Simulation summary

Within RPBE//rev-vdW-DF2, the surface dissociation step CNH* + * → CN* + H* on Ni/Si-terminated NiSi(111) is found to have an activation barrier from the adsorbed reactant of 1.20 eV. Within RPBE, NH3 on TiN(111) capped by 1 ML O in the N lattice sites of the next layer (intact molecule, surface coverage 1.08 nm^-2) (remark: the slab relaxes otherwise than in r2SCAN+rVV10; an idealized termination) is found to have a shortest bond from adsorbate N to surface Ti of 2.21 Å. gaseous GeMe2(OH)2 (name: dihydroxydimethylgermane) was studied in binary-encounter-Bethe (BEB) theory on Hartree-Fock orbitals with an ωB97M-V threshold (remark: not checked against measurements), where its electron-impact ionization rate coefficient (Maxwellian electrons, kT = 2 eV) equals 1.4e-16 m³/s, its electron-impact ionization rate coefficient (Maxwellian electrons, kT = 3 eV) equals 1.5e-15 m³/s, its electron-impact ionization rate coefficient (Maxwellian electrons, kT = 5 eV) equals 1.2e-14 m³/s and its electron-impact ionization rate coefficient (Maxwellian electrons, kT = 10 eV) equals 7.1e-14 m³/s. amorphous HfO2 with one added Al atom (charge state q = +1, electron chemical potential at midgap, average over the cells' most stable sites) was studied in r2SCAN (remark: not checked against measurements; a learned potential made the glass; charge or spin leaves the guest in some cells; the glass settled further in some cells), where its solution energy (against bulk Al) equals -0.97 eV and its solution energy (against a free Al atom) equals -4.56 eV. CHCHO adsorbed on the Cu(111) surface was studied in rev-vdW-DF2 (remark: this method missed its lab check), where its formation energy (against CH4(g), H2O(g) and H2(g)) equals 3.15 eV. The reaction Si-N + HBr → Si-Br + H-N of one molecule with one Si-N bond in vitreous Si2N2O (attack at Si bearing 1 O and 3 N, on one 1.87 Å bond picked for its low-lying product, the leaving N shared by 3 Si at 89° and 153° to the bond) was studied in rev-vdW-DF2 on r2SCAN+rVV10 geometries (remark: not checked against measurements; a learned potential made the glass), where its energy of the molecule beside the bond before it reacts (relative to the free gas and the empty glass) equals 0.49 eV. A Zn atom (bonded to 4 O; 2.43 Å from the defect) at interstitial H (charge -1; as a hydroxyl; nearest metals Ga at 2.2 Å, Zn at 2.4 Å, In at 2.7 Å, Ga at 2.8 Å and Zn at 2.9 Å) in reduced-density amorphous InGaZnO4 (ρ = 5.53 g cm⁻³) was studied in r2SCAN (remark: not checked against measurements; a learned potential made the glass; metals trap two of the electrons, and in HSE06 such forms are almost never as stable as charge +1; includes a lasting rearrangement of the glass; without the cell's charged background, about 0.2 eV higher per unit of positive charge; with the core hole its sign may differ), where its initial-state Zn 1s binding-energy shift (relative to its element's mean in the defect-free film) equals -0.06 eV and its initial-state Zn 1s binding-energy shift (relative to the same atom without the defect) equals -0.04 eV. An ordered monolayer of the sulfonic acid C4H10O3S (R-SO3H → RSO3* + H*, R = butyl, H* on a surface anion) on bare (101)-oriented anatase TiO2 substrate (surface density 3.45 molecules per nm², 2 in each cell) was studied in optB88-vdW on rev-vdW-DF2 geometries (remark: not checked against measurements), where its reaction energy per molecule (from the uncoated surface and the gas, negative if favourable) equals -2.31 eV. rutile TiO2 with 2 Mg for Ti and 2 O vacancies in 8 formula units (lowest arrangement found, stress-free, space group P1) was studied in r2SCAN+rVV10 (remark: not checked against measurements; the rutile cell is probably only metastable), where its effective coordination number of Mg equals 5, its largest displacement of Mg from its ideal site equals 0.50 Å and its largest displacement of O from its ideal site equals 0.65 Å. the gas-phase reaction AsH2(NEt2) → AsH3 + EtN=CHMe was studied in r2SCAN-D4//PBE0-D3(BJ) (remark: not checked against measurements), where its reaction enthalpy at 298 K equals 33.8 kJ/mol. Within CCSD(T)//PBE0-D3(BJ), the gas-phase reaction Ge(acnac)2 → Ge(acnac) + acnac (acnac: 4-methylamino-3-penten-2-onato) (remark: not checked against measurements) is found to have a bond dissociation enthalpy at 298 K of 305.0 kJ/mol. Ni substituted for one Mo atom 2.3 Å beneath the Mo/Si-terminated tetragonal MoSi2(110) surface was studied in RPBE on rescaled rev-vdW-DF2 geometries (remark: the same calculation in rev-vdW-DF2 missed its lab check on pure metals), where its substitution energy (Ni taken from ferromagnetic solid Ni, Mo returned to solid Mo) equals 1.88 eV and its segregation energy (from the like site 4.6 Å deep, negative if this site is favored) equals -0.20 eV. Within B3LYP-D4/C-PCM, the third intermediate in the aqueous cleavage of the Si-N bond of Si(NH2)2F-NHSiH3 (a cluster model of silicon nitride) by water (3 further explicit waters, in pure water, associative path; at this point: adduct) is found to have a Si-N distance (bond to the leaving group) of 1.956 Å, a Si-O distance (new bond) of 1.631 Å and an angle between the new bond and the bond to the leaving group of 95 degrees. Within r2SCAN, Pd diffusion by exchange with a vacancy in TiSi2 [Fddd, #70] (Si-site substitutional–vacancy pair, vacancy also on the Si site, a shortest and c longest axis) (remark: not checked against measurements) is found to have a solute-vacancy binding energy (positive if they attract) of 0.79 eV. Within r2SCAN+rVV10//rev-vdW-DF2, the reaction CH2CH(CH2)O* → CH2CH(CH)O* + H* on Mo(111) (remark: not checked against measurements) is found to have a reaction energy (each species adsorbed separately) of -0.32 eV. Within ωB97M-V//r2SCAN+rVV10, the reaction Al* + F* + SiH4(g) → AlH* + SiH3F(g) at a top Al atom (originally bonded to 5 F) on five-coordinate site of α-AlF3(01-12) (A = 1.92 nm² per surface cell) (remark: not checked against measurements; a state may be metastable) is found to have a reaction energy of the ligand's uptake of 1.18 eV. rock salt Al0.67Sc0.33N with Ga on 25% of the cation sites (stress-free, one quasi-random Al20Sc16Ga12N48 cell) was studied in r2SCAN+rVV10, where its effective coordination number of N equals 5.8 and its mean bond length of N equals 2.115 Å. the aqueous reaction H2O + Si(OH)3(OSi(OH)(OSi(OH)3)2) → Si(OH)4 + Si(OH)3(OSi(OH)2(OSi(OH)3)) (undissociated molecules at 1 mol/L in pure water, no explicit solvent) was studied in LC-ωPBE-D3(BJ)/SMD//B3LYP-D4 (remark: checked against only a few measurements), where its Gibbs energy of reaction at 25 °C equals 19.0 kJ/mol. Within r2SCAN, an O atom (bonded to 3 In at 2.04 to 2.10 Å) (the 2nd highest in coupling of 3 such) in amorphous-phase In2O3 (pristine structure from quench run 1) (remark: such values missed their lab check; a learned potential made the glass) is found to have a quadrupole coupling C_Q of ¹⁷O of 3.78 MHz and a field-gradient asymmetry η of 0.13. Within r2SCAN, an O atom (neighbours Ga at 1.92 Å (which has 5 O), In at 2.25 Å (5 O), In at 2.27 Å (5 O), In at 2.43 Å (6 O), In at 2.51 Å (6 O); 2.55 Å from the defect) at interstitial H (charge -1; as H on metal; nearest metals In at 2.1 Å, In at 2.2 Å, In at 2.2 Å, In at 2.9 Å and Zn at 2.9 Å) in amorphous multicomponent oxide with In, Ga and Zn cations in a mole ratio of 5:1:6 (remark: such values missed their lab check; a learned potential made the glass; usually not the lowest form at this charge; the sign means little, as η is near 1) is found to have a quadrupole coupling C_Q of ¹⁷O of 1.94 MHz and a field-gradient asymmetry η of 0.97. Within LDA, HfO2 (Pca2₁) (ε_biax = -3%, (001) film, monodomain, axes: 1 long, 3 along P (P = 0 in fluorite)) (remark: not checked against measurements) is found to have a piezoelectric constant d33,f of a clamped film (along its normal) of -1.35 pm/V. A Zn atom (bonded to 4 O; 3.92 Å from the defect) at an O vacancy (charge 0; the missing O was bonded to 1 In, 1 Ga and 2 Zn; nearest metals Zn at 1.6 Å, In at 1.9 Å, Zn at 2.3 Å, Ga at 2.5 Å and Zn at 3.2 Å) in amorphous multicomponent oxide with In, Ga and Zn cations in a mole ratio of 1:1:2 was studied in LAK on r2SCAN geometries (remark: such values missed their lab check; a learned potential made the glass; it may ionize in a larger cell; includes a lasting rearrangement of the glass), where its quadrupole coupling C_Q of ⁶⁷Zn equals -14.1 MHz. O at an interstitial site (O_i) in Al [Fm-3m, #225] was studied in r2SCAN + defect scattering theory, where its residual resistivity in the dilute limit equals 3.14 μΩ cm per at.%. N on O's site in amorphous In-Ga-Zn oxide (In:Ga:Zn = 2:3:1) was studied in HISS (remark: a learned potential made the glass; not checked against measurements, and a related check on crystals missed; a single hole may be bound too weakly), where its standard deviation over sites of the effective correlation energy U equals 0.72 eV.